gaseous AlMe2(SiH3), name: dimethyl(silyl)aluminium / binary-encounter-Bethe (BEB) theory on Hartree-Fock orbitals with an ωB97M-V threshold (remark: not checked against measurements) / peak total electron-impact ionization cross section 13.8 Å² / electron energy at the peak of the ionization cross section 63 eV
gaseous Ti(vinyl)(OMe)3, name: trimethoxo(vinyl)titanium / binary-encounter-Bethe (BEB) theory on Hartree-Fock orbitals with an ωB97M-V threshold (remark: not checked against measurements; Hartree-Fock's electronic state may differ from DFT's) / peak total electron-impact ionization cross section 20.6 Å² / electron energy at the peak of the ionization cross section 83 eV
gaseous Se(OH)(OiPr), name: hydroxo(isopropoxo)selenium / binary-encounter-Bethe (BEB) theory on Hartree-Fock orbitals with an ωB97M-V threshold (remark: not checked against measurements) / peak total electron-impact ionization cross section 14.6 Å² / electron energy at the peak of the ionization cross section 79 eV
gaseous AgCl(PMe3), name: chloro(trimethylphosphine)silver / binary-encounter-Bethe (BEB) theory on Hartree-Fock orbitals with an ωB97M-V threshold (remark: not checked against measurements; Hartree-Fock's electronic state may differ from DFT's) / peak total electron-impact ionization cross section 20.1 Å² / electron energy at the peak of the ionization cross section 74 eV
gaseous MoCp2(OMe)2, name: bis(cyclopentadienyl)dimethoxomolybdenum / binary-encounter-Bethe (BEB) theory on Hartree-Fock orbitals with an ωB97M-V threshold (remark: not checked against measurements; Hartree-Fock's electronic state may differ from DFT's) / peak total electron-impact ionization cross section 35.6 Å² / electron energy at the peak of the ionization cross section 77 eV
gaseous MoCl3(PMe3), name: trichloro(trimethylphosphine)molybdenum / binary-encounter-Bethe (BEB) theory on Hartree-Fock orbitals with an ωB97M-V threshold (remark: not checked against measurements; Hartree-Fock's electronic state may differ from DFT's; a ground state's spin is unsure) / peak total electron-impact ionization cross section 25.4 Å² / electron energy at the peak of the ionization cross section 72 eV
gaseous InH3(PH3), name: trihydrido(phosphine)indium / binary-encounter-Bethe (BEB) theory on Hartree-Fock orbitals with an ωB97M-V threshold (remark: not checked against measurements) / peak total electron-impact ionization cross section 10.2 Å² / electron energy at the peak of the ionization cross section 65 eV
gaseous SnMe3(Me-amd), name: (N,N'-dimethylacetamidinato)trimethyltin / binary-encounter-Bethe (BEB) theory on Hartree-Fock orbitals with an ωB97M-V threshold (remark: not checked against measurements) / peak total electron-impact ionization cross section 27.1 Å² / electron energy at the peak of the ionization cross section 73 eV